DFT results

Measurements on HfO2 (monoclinic, P21/c) find a band gap of 6.0 eV (approximate).
Task: estimate the PBEsol+SOC result for fluorite hafnium(IV) oxide.
Answer: calculated band gap 3.73 eV

Task: estimate the GLLB-SC result for GeSi5N8 in Pm (-4.5% biaxial strain in the (001) plane, other dimensions held).
Answer: calculated band gap 6.91 eV

Task: estimate the PBEsol result for a 2D sheet of CoC2N2S2 (uniaxial strain of +1.5% in the sheet plane, transverse to the shortest primitive vector).
Answer: calculated band gap 0.00 eV

Q: What does PBEsol give for GaBP2 in R3m, no. 160 (-4.5% biaxial (0001) strain at constant perpendicular cell length)?
A: The calculated band gap is 0.00 eV.

Q: What does SCAN give for Al3PAsSb in P3m1, no. 156 ([11-20] axis strained by +2%, remaining dimensions unchanged)?
A: The calculated band gap is 0.78 eV.

Task: estimate the TASK result for CuPt-ordered Ga0.5Al0.5As.
Answer: calculated band gap 1.72 eV

Q: What does PBEsol+SOC give for Zr2NbN3 in P-6?
A: The calculated band gap is 0.00 eV.

Q: What does PBE give for ordered Hf0.25Ti0.75O2 in Cmmm, no. 65 (+1.5% biaxial (010) strain at constant perpendicular cell length)?
A: The calculated band gap is 1.81 eV.

Task: estimate the B3LYP result for Ti2N2O in Cmc21, no. 36.
Answer: calculated band gap 3.63 eV

Q: What does HSE06@PBE give for CSi2N4 in P21/m, no. 11?
A: The calculated band gap is 3.62 eV.

Task: estimate the PBEsol result for LiYAgP2 in Pmmm.
Answer: calculated band gap 0.00 eV

Q: What does GW (G₀W₀@PBE) give for cubic perovskite potassium metaniobate (sheared by +1.5% between the [001] and [110] axes)?
A: The calculated band gap is 2.47 eV.